With AM05, we obtain for Al2 Fe1 La3 O9 [Cmmm, #65] (+1.6% uniaxial strain along [010]) a magnetic moment per atom of 0.28 μB/atom.
With PBEsol+SOC, we obtain for Ir1 Si1 V1 [P-62m, #189] a magnetic moment per atom of 0.36 μB/atom.